rSCAN gives 1T-MoS$_{2}$ (P$\bar{3}$m1) a calculated band gap of 0.00 eV.
PBEsol+DMFT gives tetragonal Fe-Co-Pd compound Fe$_{2}$CoPd$_{9}$ (P4/mmm) a largest persistent d-electron local moment in the paramagnet of 2.978 Bohr magnetons and a max. instantaneous d moment of 3.088 Bohr magnetons.